{"compound": "Ca2LaGa6", "space_group": "P-31m", "system": "neutral Ga vacancy, 54-atom cell", "method": "HSE06", "DOS near E_F (about ±0.4 eV) [states/eV per atom]": 0.397}
{"compound": "Mn2AlSi", "space_group": "P4/mmm", "system": "Ga_Si defect, 1/8 substitution", "method": "r2SCAN", "DOS near E_F (about ±0.4 eV) [states/eV per atom]": 0.741, "spin polarization P close to the Fermi level [%]": -74.63, "total spin magnetic moment of the cell [μB]": 22.97, "largest atomic spin magnetic moment [μB]": 1.654}
{"compound": "La2ScRh4P3", "space_group": "P-4m2", "system": "Sc_Rh (q = 0) defect (site 1 of 3), 30-atom supercell", "method": "r2SCAN+D3(BJ)", "DOS near E_F (about ±0.4 eV) [states/eV per atom]": 0.503}
{"compound": "Re3SnS4Te4", "space_group": "R3m", "system": "V_S (q = 0) defect (next to 2 Re), 24-atom supercell", "method": "HSE06", "DOS near E_F (about ±0.4 eV) [states/eV per atom]": 0.307}
{"compound": "Ga4N2PAs", "space_group": "Pm", "system": "Zn_Ga defect (site 1 of 4), 1/16 substitution", "method": "LDA", "DOS near E_F (about ±0.4 eV) [states/eV per atom]": 0.125}
{"compound": "Sc3SnO", "space_group": "Pm-3m", "method": "SOGGA", "DOS near E_F (about ±0.4 eV) [states/eV per atom]": 0.958}
{"compound": "La2AgAu3Sn4", "space_group": "P-4m2", "system": "V_La (q = 0) defect, 30-atom supercell", "method": "HISS", "DOS near E_F (about ±0.4 eV) [states/eV per atom]": 0.319}
{"compound": "LaCuAg3Si2", "space_group": "Pm", "method": "r2SCAN", "DOS near E_F (about ±0.4 eV) [states/eV per atom]": 0.326, "formation energy referenced to the Cmmm phases of LaAg4Si2 and LaCu4Si2 [meV/atom]": 34.72}
{"compound": "Nb2V3Ru", "space_group": "Cmmm", "method": "LAK", "DOS near E_F (about ±0.4 eV) [states/eV per atom]": 0.939}
{"compound": "Ti6NbBi", "space_group": "Amm2", "system": "Pb substituting for Bi, 1 in 4", "method": "HSE06", "DOS near E_F (about ±0.4 eV) [states/eV per atom]": 0.746}
{"compound": "SrIrZn2", "space_group": "P63/mmc", "system": "Au substituting for Zn, 1 in 16", "method": "r2SCAN", "DOS near E_F (about ±0.4 eV) [states/eV per atom]": 0.481}
{"compound": "Sr2Ir2InSi", "space_group": "P4mm", "system": "Ba_Sr defect (9-fold site), 1/8 substitution", "method": "LDA", "DOS near E_F (about ±0.4 eV) [states/eV per atom]": 0.465}
{"compound": "Sc2AsO", "space_group": "R-3m", "method": "LDA", "DOS near E_F (about ±0.4 eV) [states/eV per atom]": 0.395}
{"compound": "Sr2ZrAlO6", "space_group": "Fm-3m", "method": "HSE12s", "DOS near E_F (about ±0.4 eV) [states/eV per atom]": 0.376}
{"compound": "Zr2PtPdGa2", "space_group": "P-6m2", "system": "neutral Zr vacancy, 36-atom cell", "method": "r2SCAN+SOC", "DOS near E_F (about ±0.4 eV) [states/eV per atom]": 0.600}
{"compound": "Nb2VMo", "space_group": "Fm-3m", "system": "neutral Mo-on-V antisite, 32-atom cell", "method": "PBEsol", "DOS near E_F (about ±0.4 eV) [states/eV per atom]": 1.154}
{"compound": "Mg7CuO8", "space_group": "P4/mmm", "system": "V_Mg (q = 0) defect (site 3 of 4), 32-atom supercell", "method": "r2SCAN", "remark": "doubtful: a missing or small moment may come from starting with too little spin, or none", "DOS near E_F (about ±0.4 eV) [states/eV per atom]": 0.178}
{"compound": "SrRuRhP2", "space_group": "I-4m2", "method": "r2SCAN+SOC", "DOS near E_F (about ±0.4 eV) [states/eV per atom]": 0.317}
{"compound": "Pd5AuIn4", "space_group": "P4/mmm", "system": "V_Au (q = 0) defect, 40-atom supercell", "method": "r2SCAN+D3(BJ)+SOC", "DOS near E_F (about ±0.4 eV) [states/eV per atom]": 0.318}
{"compound": "Fe6Al2B", "space_group": "P-62m", "system": "Al_Fe (q = 0) defect (13-fold site), 27-atom supercell", "method": "PBEsol", "DOS near E_F (about ±0.4 eV) [states/eV per atom]": 0.718, "spin polarization P close to the Fermi level [%]": -28.88, "total spin magnetic moment of the cell [μB]": 32.69, "largest atomic spin magnetic moment [μB]": 2.237}
{"compound": "C54 TiSi2", "space_group": "Fddd", "system": "Rh substituting for Ti, 6.25% Rh", "method": "r2SCAN+SOC", "DOS near E_F (about ±0.4 eV) [states/eV per atom]": 0.318}
{"compound": "Si4C3Ge", "space_group": "Pmm2", "system": "N_C defect (site 2 of 2), with 16.7% nitrogen", "method": "LDA", "DOS near E_F (about ±0.4 eV) [states/eV per atom]": 0.148}
{"compound": "SnSb11", "space_group": "P3m1", "system": "Bi_Sn defect, 1/4 substitution", "method": "mBEEF", "DOS near E_F (about ±0.4 eV) [states/eV per atom]": 0.242}
{"compound": "CsUCuSe3", "space_group": "Cmcm", "method": "r2SCAN", "DOS near E_F (about ±0.4 eV) [states/eV per atom]": 0.232, "spin polarization P close to the Fermi level [%]": 99.97, "largest atomic spin magnetic moment [μB]": 2.110}